Computed values

At the DFT (PBEsol) level, MgAg$_2$SiTeS$_3$ [Cm] shows a longitudinal wave speed c$_L$ in a polycrystal of 4.181 km s⁻¹, a transverse acoustic velocity v$_T$ in polycrystalline form of 1.905 km s⁻¹ and a Θ$_D$ (elastic) of 224.8 K.
At the MACE-MPA-0 (machine-learned potential) level, Ca$_2$AgIn [Fm$\bar{3}$m] shows a longitudinal wave speed c$_L$ in a polycrystal of 3.412 km s⁻¹, a transverse acoustic velocity v$_T$ in polycrystalline form of 1.894 km s⁻¹ and a Θ$_D$ (elastic) of 207.1 K.